Calculated properties

| formula | space group | system | theory | remark | result |
|---|---|---|---|---|---|
| amorphous HfO2 on monolayer MoS2 | - | Hf atom (bonded to 6 O at 1.98 to 2.28 Å; 2.7 Å from the defect's centre; 2.3 Å into the amorphous HfO2 from the interface) at interstitial H (charge +1; 0.2 Å into the amorphous HfO2 from the interface) in a stack | HSE06 ΔSCF on HSE06+D3(BJ) geometries | atoms' shifts narrowly missed their lab check; one small model of the interface; the frozen core made Hf's shifts 21% too large in test molecules | Hf 4f binding energy shift relative to the average inside the defect-free amorphous HfO₂ 0.41 eV |
| reaction Mo((CH3)3CN)Cl* → MoCl* + (CH3)3CN* on Mo(110) | - | - | harmonic transition-state theory on RPBE//rev-vdW-DF2 | the saddle is mainly another motion than the bond's breaking | log10 k_fwd (s⁻¹) at 200 °C 6.0; log10 k_fwd (s⁻¹) at 300 °C 7.1; log10 k_fwd (s⁻¹) at 400 °C 7.9; log10 of the reverse rate constant in s⁻¹ at 300 °C, per site at unit coverages 4.4 |
| parallel bilayer of MoSi2N4 in AbBcBbA AbBcBbA stacking | - | atomic planes listed from the bottom, A/B/C for anions and a/b/c for cations | optB86b-vdW | not checked against measurements; sensitive to the choice of valence shells | energy relative to AbBcBbA BcCaCcB stacking 58.05 meV per unit cell; vertical distance between the nearest atomic planes of adjacent layers 3.460 Å |
| LaIr₂As₂ | P4/nmm | structure optimized with r2SCAN | PBEsol | - | average Fermi velocity 4.28 ×10⁵ m/s |
| amorphous In-Ga-Zn-O (In:Ga:Zn = 1:3:2) | - | Ga atom (bonded to 5 O; 3.46 Å from the defect) at interstitial H (charge -1; as a hydroxyl; nearest metals Zn at 2.3 Å, Ga at 2.4 Å, Ga at 2.4 Å, In at 2.8 Å and In at 3.2 Å) | r²SCAN | such values missed their lab check; a learned potential made the glass; metals trap two of the electrons, and in HSE06 such forms are almost never as stable as charge +1; includes a lasting rearrangement of the glass | ⁷¹Ga NMR quadrupolar coupling parameter C_Q 9.7 MHz; quadrupolar asymmetry 0.83 |
| gas-phase dissociative ionization e⁻ + InCl(OEt) → In(OEt)⁺ + Cl + 2 e⁻ | - | - | CCSD(T)//ωB97X-D3(BJ) | not checked against measurements | thermodynamic energy threshold E_thr at 0 K 10.28 eV |
| SiHI(ads) → SiI(ads) + H(ads) on Ni-terminated δ-Ni₂Si(100) (axes b < a < c) | - | - | r²SCAN+rVV10//rev-vdW-DF2 | not checked against measurements; a bond is so stretched that an adsorbate may be little more than its pieces | ΔrE for separately adsorbed species 0.16 eV |
| amorphous In-Ga-O with In:Ga = 1:2 | - | O atom (bonded to 2 In and 1 Ga; to 3 In and 1 Ga without the defect; 2.26 Å from the defect) at an O vacancy (charge +2; the missing O was bonded to 1 In and 2 Ga; nearest metals Ga at 2.1 Å, In at 2.1 Å, Ga at 2.2 Å, Ga at 2.6 Å and Ga at 3.4 Å) | LAK on r²SCAN geometries | such values missed their lab check; a learned potential made the glass; includes a lasting rearrangement of the glass | ¹⁷O quadrupolar coupling constant C_Q 3.52 MHz |
| (Zn, Ta)-codoped w-GaN with Zn on 16.7% and Ta on 8.33% of cation sites | - | zero pressure, single Ga₃₆Zn₈Ta₄N₄₈ SQS realization, lowest switching path found with all atoms free to move independently, 48 f.u. | r²SCAN | not checked against measurements | ferroelectric switching barrier 104.9 meV per formula unit |
| Li₂AuGe | F4̄3m | - | RPBE + Boltzmann transport with electron-phonon scattering | the same calculation in r2SCAN missed its lab check | phonon-limited electrical resistivity at 295 K 16.0 micro-ohm cm; λ_mfp at 295 K, from ρλ/ρe-ph 7.22 nm |
| zinc-blende SiGe | F-43m | interstitial C, an ordered alloy, charge +1, spin 1/2, about C2v symmetry, nucleus: Ge with 1 C at 1.88 Å and 2 Si at 2.33 Å, 1.88 Å from the atom with the most spin | HSE06 | sensitive to the k-mesh | net spin within the atom's Voronoi cell -0.002 electrons; s-orbital spin population in the atom's PAW sphere -0.004 electrons; integrated p spin density inside the atomic PAW sphere -0.014 electrons; d-orbital spin population in the atom's PAW sphere 0.014 electrons |
| O interstitial in amorphous In-Zn-O (In:Zn = 1:3) | - | at a site where it rests at charge 0 as a peroxide ion, with O bonded to Zn at 1.98 Å, In at 2.13 Å, and O bonded to Zn at 1.95 Å, Zn at 2.16 Å, Zn at 2.19 Å | HSE06 (relaxed in HSE06) | a learned potential made the glass; not checked against measurements, and a related check on crystals missed; the RPA puts such levels lower in energy; one site in one model | transition level (0/2−) below Ec 0.78 eV |
| the gas-phase ion-pair formation e⁻ + CoOBr2 → CoBr2⁺ + O⁻ + e⁻ | - | - | CCSD(T)//ωB97X-D3(BJ) | not checked against measurements; some of this molecule's thresholds have a large triples correction; a ground state's spin is unsure | thermodynamic energy threshold E_thr at 0 K 10.88 eV |
| HfO₂, orthorhombic, space group Pbcn (No. 60) | - | polar-phase (011) in-plane lattice, ε∥ = +2%, this phase in its lowest-energy epitaxial orientation | HSE06 on r²SCAN+rVV10 geometries | not checked against measurements | computed electronic band gap 6.40 eV |
| Σ27 (552)[1-10] symmetric tilt grain boundary in bcc Ta | - | - | r²SCAN | this method missed its lab check; may depend on the cell's size | grain-boundary energy γGB 1.345 J/m^2; area-normalized excess volume 0.14 Å |
| monoclinic ZrO₂(1̄11), hydroxylated (4.5 bridging OH per nm²) | - | reaction O-H* + Zr(NMe2)4 → O-Zr(NMe2)3* + HNMe2 (Zr(NMe2)4 = tetrakis(dimethylamido)zirconium) at a full inhibitor layer of acetic acid (bound by AcOH + OH* → C2H3O2* + H2O; 4.5 per nm²), less one molecule per cell,, A = 1.33 nm², P = 10 Pa | transition-state theory on r²SCAN+rVV10 | not checked against measurements; an unconfirmed saddle; with estimated vibrations | log10 of the net turnover frequency in s⁻¹ at 150 °C, neglecting competing reactions 4.2; log10 of the net turnover frequency in s⁻¹ at 250 °C, neglecting competing reactions 4.1; log10 of the net turnover frequency in s⁻¹ at 350 °C, neglecting competing reactions 3.4 |
| bare (0001) surface of α-Al₂O₃ | - | ordered monolayer of the thiol C6H6S (R-SH → RS* + H*, R = phenyl, H* on a surface anion), molecular coverage 3.41 nm⁻², 2 per periodic cell | rev-vdW-DF2 | this kind of calculation missed its lab check; such changes were mostly too negative | work function shift ΔΦ on coating (vacuum-level step, excluding band bending) -0.01 eV |
| adsorbed cyclo[CH(SiCl)CHCHCHCH] on the Si-terminated TaSi₂(101̄2) surface | - | - | rev-vdW-DF2 | - | net QTAIM charge on the adsorbate -1.58 e; ΔΦ (after minus before adsorption) at one adsorbate per 1.53 nm² -0.19 eV; largest harmonic frequency of the adsorbed species 3120 cm-1 |
| methylated amorphous SiO2 (a model of SiOCH), with 2.8 Si-CH3 and 1.4 OH per nm² | - | reaction O-H* + Ti(NMe2)4 → O-Ti(NMe2)3* + HNMe2 (Ti(NMe2)4 = tetrakis(dimethylamido)titanium), 1.45 nm² cell, gas at 10 Pa | transition-state theory on ωB97M-V//r²SCAN+rVV10 | r2SCAN+rVV10 missed its lab check on sticking probabilities; an upper limit; no saddle was found; one patch of a glass that a learned potential made; the slab may have a lower form | log10 of the reactive sticking coefficient at 250 °C 0.0 |
| the reaction SiCl2I2* → SiClI2* + Cl* on Si-terminated tetragonal MoSi2(112) | - | - | RPBE//rev-vdW-DF2 | the path may rise further; the barrier may be far too high, as the path may not begin at the reactant's lowest pose; only an estimate, as no saddle converged | transition-state level on the energy profile, with the gas-phase reactant as zero 0.50 eV |
| the aqueous oxidation of the Si-Si bond of SiH(OSiH3)(SiH3)-SiH3 (a cluster model of silicon's native oxide) by HO2⁻ | - | 3 further explicit waters, etchant at 1 mol/L, multistep oxidation | PBE0-D3(BJ)/SMD//B3LYP-D4 | this method missed its lab check; the change with temperature is unreliable | log10 of the Eyring rate constant per bond (s⁻¹) at 80 °C and 1 M etchant 6.3 |
| clean Ge(001) 2×1 | - | reaction GaCl3(g) → GaCl2* + Cl* (dissociative adsorption; the two halves go to opposite ends of two neighbouring dimers) at whichever two nearby dimer atoms give the lowest path (bare Ge and bare Ge), 2.56 nm² simulation cell | transition-state theory on r²SCAN+rVV10 | this method missed its lab check on barriers; a higher saddle may lie on the way; a lower path may exist | base-10 logarithm of the rate constant (s⁻¹) at 300 °C, with the adsorbed state as the initial state 7.6; base-10 logarithm of the rate constant (s⁻¹) at 400 °C, with the adsorbed state as the initial state 8.3; base-10 logarithm of the rate constant (s⁻¹) at 500 °C, with the adsorbed state as the initial state 8.8 |
| In-substituted m-phase HfO₂ (P21/c) with an In cation fraction of 6.25% and a compensating O-vacancy fraction of 1.56% | - | epitaxially strained to the (001) plane of the polar phase at 0% biaxial strain, in its own lowest-energy orientation, single Hf₃₀In₂O₆₃ SQS | r²SCAN+rVV10 | - | mean Born dynamical charge of In 3.51 e; mean Born dynamical charge of Hf 5.11 e; mean Born dynamical charge of O -2.54 e |
| vapor-phase conversion of SiHCl₃ and SiH₃N(CH₃)₂ into SiCl₃N(CH₃)₂ and SiH₄ by exchange of ligands | - | - | ωB97M-V//ωB97X-D3(BJ) | - | Eckart tunnelling correction κ for the highest-energy TS at 100 °C 1.1; Eckart tunnelling correction κ for the highest-energy TS at 200 °C 1; Eckart tunnelling correction κ for the highest-energy TS at 300 °C 1; Eckart tunnelling correction κ for the highest-energy TS at 400 °C 1 |
| 3-atom Pd cluster on the bare AlN(101̄0) surface | - | lowest total energy among the structures sampled, no cluster-surface reaction | r²SCAN+rVV10 | this method missed its lab check; this method wrongly makes the bulk metal magnetic | formation energy per atom with respect to bulk metal 1.08 eV |
| gaseous WH4⁺ | - | doublet, cation of: tungsten tetrahydride | ωB97X-D3(BJ) | - | W Hirshfeld charge 1.00 e; Hirshfeld (stockholder) charge of each H atom 0.00 e; Hirshfeld spin population on the W atom 0.97; Hirshfeld spin on each H 0.01 |
| the second intermediate in the aqueous cleavage of the Si-O bond of SiF3-OSi(OH)3 (a cluster model of SiO2) by acid hydrolysis with H3O⁺ | - | 3 further explicit waters, etchant at 1 mol/L, associative path; at this point: adduct | B3LYP-D4/C-PCM | - | Si–O_LG distance (LG: leaving group) 1.650 Å |
| amorphous SiBCN containing 8 atomic percent hydrogen (modeled as Si₂₈B₂₄N₅₄C₈H₁₀) | - | reaction Si-C + H2 → Si-H + H-C of one molecule with one Si-C bond, averaged over 3 representative bonds | r²SCAN on r²SCAN+rVV10 geometries | the same calculation in r2SCAN+rVV10 missed its lab check on reaction energies; the glass is a bond-switching model; this glass's gap and easiest reactions may be those of defects; many such bonds gave no path | reaction energy ΔE referenced to the isolated molecule and the bare glass, negative if favorable 1.01 eV |
| (Zn, Si)-codoped w-GaN with Zn on 4.17% and Si on 4.17% of cation sites | - | unstressed, disorder represented by a single Ga₄₄Zn₂Si₂N₄₈ quasirandom cell | r²SCAN+rVV10 | - | CN_eff(Ga) 4.0; average bond length of Ga 1.942 Å; CN_eff(Zn) 4.0; average bond length of Zn 2.015 Å; CN_eff(Si) 4.0; average bond length of Si 1.776 Å |
| the reaction Ta(NH3)Br2* → TaBr2* + NH3* on N-terminated ε-TaN(10-11) | - | - | harmonic transition-state theory on r²SCAN+rVV10//rev-vdW-DF2 | the same calculation in rev-vdW-DF2 missed its lab check on barriers | log10 k_fwd (s⁻¹) at 200 °C 6.4; log10 k_fwd (s⁻¹) at 300 °C 7.4; log10 k_fwd (s⁻¹) at 400 °C 8.1; log10 of the reverse rate constant in s⁻¹ at 300 °C, per site at unit coverages 4.4 |
| bixbyite In₂O₃ | - | N_O–N_O pair, charge +3, spin 1/2, about C1 symmetry, nucleus: In with 5 O at 2.09 to 2.20 Å and 1 N at 2.45 Å, 2.45 Å from the atom with the most spin | r²SCAN on HSE06 geometries | the isotropic part lacks core polarization | A_iso(¹¹⁵In) 109 MHz; anisotropic ¹¹⁵In hyperfine interaction constant b (A∥ = a + 2b) 17.0 MHz |
| RuAl | Pm3̄m | Zn diffusion by exchange with a vacancy, at an Al lattice site with a paired Al vacancy, rich limits bounded by the pure elements or by spontaneously forming vacancies, no competing compounds included | RPBE on r²SCAN geometries | the same calculation in r2SCAN missed its lab check; a structure wasn't relaxed in its final electronic state; an upper bound; the vacancy wasn't relaxed in its final electronic state; diffusion in real samples may be far faster | Ru-rich activation energy for diffusion via equilibrium vacancies 5.08 eV; Al-rich activation energy for diffusion via equilibrium vacancies 6.35 eV |